Task: estimate the r2SCAN with HSE06 band edges result for interstitial Ag in corundum-type Ga2O3 (using elemental reference phases for the atomic chemical potentials) (remark: a lower state may be missing; not checked against measurements).
Answer: formation energy with Fermi level in mid gap 5.33 eV and most stable charge with Fermi level in mid gap 1 e

Task: estimate the r2SCAN with HSE06 band edges result for P-site N in AlGa3P4 (P-43m) (ordered alloy, under the most favorable growth conditions for the defect, Δμ_N = -1.76 eV and Δμ_P = 0 eV relative to the elemental phases) (remark: not checked against measurements).
Answer: formation energy with Fermi level at valence band top (charge 0) 2.58 eV and formation energy with Fermi level in mid gap 2.58 eV

Task: estimate the r2SCAN result for an O atom (bonded to 3 Zn; 3.14 Å from the defect) at an O vacancy holding two H (charge 0; as two H on metals; the missing O was bonded to 1 Ga and 3 Zn; nearest metals Zn at 2.0 Å, Ga at 2.2 Å, Zn at 2.3 Å, Zn at 2.3 Å and Ga at 3.3 Å) in Ga-Zn-O in the amorphous phase (Ga:Zn at. ratio 1:2) (remark: such values missed their lab check; a learned potential made the glass).
Answer: quadrupole coupling C_Q of ¹⁷O 4.25 MHz and field-gradient asymmetry η 0.81

Q: What does r2SCAN+rVV10 on rev-vdW-DF2 geometries give for an ordered monolayer of the thiol C12H10S (R-SH → RS* + ½ H2, R = biphenyl-4-yl) on (111) face of bare iridium (surface density 5.24 molecules per nm², 2 in each cell) (remark: not checked against measurements)?
A: The work function of the uncoated surface is 5.63 eV.

Q: What does HSE06 give for the N-Sc pair (N_i–Sc_Al) in wurtzite AlN (charge 0, spin 1/2, about Cs symmetry, nucleus: N with 4 Al at 1.87 to 1.91 Å, 3.01 Å from the atom with the most spin, mean of 2 alike)?
A: The net p spin on the atom (in its PAW sphere) is 0.007 electrons.

Task: estimate the r2SCAN ΔSCF on r2SCAN+rVV10 geometries result for a Ti atom (in C6H18N3Ti; bonded to 3 N, and to 3 N of the surface) of the adsorbed product of the step N-Ti(NEtMe)3* + NH3 → N-Ti(NH2)(NEtMe)2* + HNEtMe (earlier: Ti(NEtMe)4 binds at N-H and loses NEtMe as HNEtMe) on TiN(111), with a full layer of NH in the places of the next N (coverage 1.08 per nm²) (remark: its lab check passed, but had no case like this; an idealized termination; the product may have lower forms; less sure for a transition metal in a compound).
Answer: core-level Ti 2p3/2 binding-energy shift (relative to the substrate's own line) 1.09 eV, initial-state part of the Ti 2p3/2 shift (relative to the substrate's own line) 0.53 eV and final-state (screening) part of the Ti 2p3/2 shift (relative to the substrate's own line) 0.56 eV

Q: What does PBEsol on HSE06 geometries give for Zr-site Ru in baddeleyite (O2Zr) (charge -3, spin 1/2, about C1 symmetry, nucleus: O with 1 Ru at 2.06 Å and 3 Zr at 2.10 to 2.22 Å, 2.06 Å from the atom with the most spin) (remark: this charge is never the stable one)?
A: The isotropic ¹⁷O hyperfine coupling a is -7.39 MHz, the axial ¹⁷O hyperfine coupling b (A∥ = a + 2b) is -7.63 MHz, the quadrupole coupling eQVzz/h of ¹⁷O is -2.77 MHz and the net spin on the atom (in its Voronoi cell) is 0.049 electrons.

Task: estimate the r2SCAN on HSE06 geometries result for Si-site Cd in zinc-blende GeSi (an ordered alloy, charge -1, spin 1/2, about Cs symmetry, nucleus: Si with 4 Ge at 2.39 to 2.41 Å, 6.2 Å from the atom with the most spin, mean of 2 alike) (remark: sensitive to the k-mesh; the isotropic part lacks core polarization).
Answer: isotropic ²⁹Si hyperfine coupling a -12.4 MHz and axial ²⁹Si hyperfine coupling b (A∥ = a + 2b) -3.63 MHz

Task: estimate the ωB97X-D3(BJ) result for gaseous As(SMe)3 (name: tris(methanethiolato)arsine).
Answer: zero-point energy 3.244 eV

Task: estimate the PBE0-D3(BJ)//ωB97X-D3(BJ) result for the gas-phase dissociative ionization e⁻ + Ti(C5Me5)H3 → TiH3 + C5Me5⁺ + 2 e⁻ (remark: not checked against measurements).
Answer: thermochemical threshold energy at 0 K 10.53 eV

Task: estimate the PBEsol result for diffusion of the pair of substitutional W and a vacancy on Al sites along the Σ5 (310)[001] symmetric tilt grain boundary in CsCl-type IrAl (remark: not checked against measurements; not relaxed in its magnetic state).
Answer: migration barrier (along [001]) 2.48 eV, migration barrier in the easiest direction minus the bulk's -1.49 eV and migration barrier in the easiest direction minus the bulk's, plus the segregation energy -2.99 eV

Task: estimate the r2SCAN result for a Ga atom (bonded to 4 O; 3.57 Å from the defect) at interstitial H (charge +1; as a hydroxyl; nearest metals Ga at 2.3 Å, In at 2.8 Å, Ga at 3.0 Å, Zn at 3.1 Å and Ga at 3.2 Å) in non-crystalline In–Ga–Zn oxide with [In]:[Ga]:[Zn] = 1:4:1 (remark: not checked against measurements; a learned potential made the glass; includes a lasting rearrangement of the glass; without the cell's charged background, about 0.2 eV higher per unit of positive charge; with the core hole its sign may differ).
Answer: initial-state Ga 1s binding-energy shift (relative to its element's mean in the defect-free film) -0.18 eV and initial-state Ga 1s binding-energy shift (relative to the same atom without the defect) 0.02 eV